Computed values

PBEsol run on Sc₄In₃N₇ (Imm2), oxygen dopant on a nitrogen site (ON) (site 3 of 7), substituted fraction x = 1/14 (remark: doubtful) finished: total magnetization of the cell = 0.119 μB, largest atomic spin magnetic moment = 0.013 μB
HSE06 run on SrAg₂Te₂ (C2/c) finished: a = 5.089 angstrom, b = 17.87 angstrom, cell length c = 6.995 angstrom, ρ_calc = 5.844 g/cm³, ⟨dNN⟩ = 2.866 angstrom, angle between the a and c axes of the conventional cell = 93.58 degrees
r2SCAN run on In₃Ga₅P₂As₆ (C2) finished: a = 11.55 angstrom, b = 11.55 angstrom, cell length c = 8.178 angstrom
r2SCAN run on Y4Rh3Pd (P4/mmm), neutral Rh-on-Pd antisite, 32-atom cell, from the pure elements finished: defect formation energy = 0.07 eV
r2SCAN run on PdZn3 (I4/mmm) finished: volume = 13.9 Å³ per atom
PBEsol run on Fe₂CoPt₃ (Cmmm) finished: polycrystalline longitudinal elastic wave velocity vl = 4.957 km s⁻¹, vt (polycrystal) = 2.674 km s⁻¹, ΘD (elastic) = 375.2 K
PET-OMAD-S (machine-learned potential) run on GaAlBAs₃ (Cm) finished: lowest optical phonon frequency at Γ (imaginary shown as negative) = 82.71 cm^-1
PBEsol run on Ir₂Rh (P3̄m1), (0001) slab, 19.8 Å thick film finished: surface energy σ = 2.64 J/m2
PBEsol run on TbCu4In (F-43m), Pd substituting for Cu, 1 in 16 finished: near-Fermi-level density of states (DOS, window half-width ≈ 0.4 eV) = 1.271 states/eV per atom, degree of spin polarisation around EF = -73.90 %, total magnetization of the cell = 24.45 μB, largest atomic spin magnetic moment = 5.911 μB
LDA run on Cs₂NH₅ (Cm) finished: E_f = -0.41 eV atom⁻¹
HSE06 run on Al7As2Sb5 (Cm), neutral Al vacancy (site 7 of 7), 42-atom cell (remark: doubtful) finished: total magnetization of the cell = 0.500 μB, largest atomic spin magnetic moment = 0.214 μB
PBEsol run on Mo₃IrPt₂ (P2/m), (001) slab, 13.3 Å thick film finished: near-Fermi-level density of states (DOS, window half-width ≈ 0.2 eV) = 0.731 states/eV per atom
MACE-MPA-0 (machine-learned potential) run on In₂SbBi (I4̄2d) finished: volume = 37.7 Å³ per atom
r2SCAN+rVV10 run on Y₂Zn₂Al (P4/mbm), (100) slab, 13.8 Å thick film finished: calculated band gap = 0.00 eV
PBEsol run on U₂Co₂Sn (P4/mbm), (100) slab, 3.6 Å thick film finished: surface energy σ = 1.96 J/m2
r2SCAN+D3(BJ) run on Nb₃Br₈ (triniobium octabromide) (P3̄m1), free-standing 2D crystal, 1L nanosheet (remark: doubtful) finished: work function Φ = 4.50 eV
HSE06 run on K2NiO2, (110) film, about 11 Å thick, with Fe for the outermost Ni (remark: doubtful: differences from other cells or methods may come from unequal k-meshes, smearings or other settings) finished: largest atomic spin magnetic moment = 3.148 μB
HSE06 run on SrZrSe₃ (strontium zirconium selenide) (Pnma), (010) slab, 7.9 Å thick film finished: calculated smallest direct gap = 2.165 eV
PBEsol run on Zn2Si2PSbAs2 (C2) finished: E_f = -0.13 eV atom⁻¹
HSEsol run on AuSnAs (P3m1), Bi substituting for Sn, 1 in 9 finished: near-Fermi-level density of states (DOS, window half-width ≈ 0.4 eV) = 0.422 states/eV per atom
HSE03 run on TiMoSi₄ (C2/m), (001) slab, 7.1 Å thick film finished: work function Φ = 4.35 eV
MS2 run on CuZnO₂ (P3m1), bismuth dopant on a copper site (BiCu), 25% Bi doping finished: near-Fermi-level density of states (DOS, window half-width ≈ 0.4 eV) = 0.467 states/eV per atom
r2SCAN+rVV10 run on Cs₃KS₂ (P4̄m2) finished: calculated maximum gap around the Fermi energy = 2.126 eV, calculated gap between the highest occupied and lowest unoccupied levels = 2.126 eV
r2SCAN+rVV10 run on Sn3Ge4 (P1), As substituting for Sn (site 2 of 6), 1 in 12 finished: near-Fermi-level density of states (DOS, window half-width ≈ 0.4 eV) = 0.159 states/eV per atom